Task: estimate the transition-state theory on rev-vdW-DF2//r2SCAN+rVV10 result for the reaction [C4H9O3P]H* + Mo(NtBu)2(NMe2)2 → [C4H9O3P]Mo(NtBu)2(NMe2)* + HNMe2 (Mo(NtBu)2(NMe2)2 = bis(tert-butylimido)bis(dimethylamido)molybdenum) at a full inhibitor layer of butylphosphonic acid (bound by BuPO3H2 + OH* → PC4H10O3* + H2O; 3.4 per nm²) on amorphous SiO2 with 4.1 OH per 100 Å² of surface (A = 1.45 nm², P = 10 Pa) (remark: not checked against measurements; from a constrained structure, not a true saddle; one patch of a glass that a learned potential made; the slab has a lower form; with estimated vibrations).
Answer: decadic logarithm of the rate coefficient in s⁻¹ for reaction out of the adsorbed state at 250 °C 8.0 and log10 of the reactive uptake coefficient at 250 °C -6.1

Task: estimate the transition-state theory on ωB97M-V//r2SCAN+rVV10 result for the reaction Mo(cht)(CO)2* + H2 → MoH(CO)2(cht·H)* on amorphous Si3N4 with 4.3 NH2 and 4.3 NH per nm², carrying the product of Mo(cht)(CO)3 → Mo(cht)(CO)2* + CO (1.16 nm² cell, gas at 10 Pa) (remark: not checked against measurements; a lower path may exist; its edge-sharing tetrahedra may be unusually reactive; one patch of a glass that a learned potential made; the slab has a lower form).
Answer: decadic logarithm of the rate coefficient in s⁻¹ for reaction out of the adsorbed state at 250 °C 0.3

Task: estimate the transition-state theory on ωB97M-V//r2SCAN+rVV10 result for the reaction Mo(CO)6 → Mo(CO)5* + CO at a full inhibitor layer of methanethiol (bound by MeSH + OH* → CH3S* + H2O; 4.5 per nm²), less one molecule per cell, on amorphous Al2O3 with 7.2 OH per 100 Å² of surface (A = 1.11 nm², P = 10 Pa) (remark: not checked against measurements; from a constrained structure, not a true saddle; one patch of a glass that a learned potential made; the slab has a lower form; with estimated vibrations).
Answer: decadic logarithm of the rate coefficient in s⁻¹ for reaction out of the adsorbed state at 250 °C -10.4

Q: What does transition-state theory on HSE06-D3(BJ)//r2SCAN+rVV10 give for the reaction [C2H2N3]* + Hf(NMe2)4 → NMe2* + [C2H2N3]Hf(NMe2)3* (Hf(NMe2)4 = tetrakis(dimethylamido)hafnium) at a full inhibitor layer of 1,2,4-triazole (bound by triazole + OH* → C2H2N3* + H2O; 4.2 per nm²), less one molecule per cell, on amorphous HfO2 with 6.7 OH per 100 Å² of surface (A = 1.19 nm², P = 10 Pa) (remark: not checked against measurements; from a constrained structure, not a true saddle; one patch of a glass that a learned potential made; with estimated vibrations)?
A: The decadic logarithm of the rate coefficient in s⁻¹ for reaction out of the adsorbed state at 250 °C is 2.4.